First-principles data

At the r²SCAN level, a (001) slab of palladium lead antimonide Pd4PbSb3 [Imm2] shows a surface formation energy of 0.80 J/m2.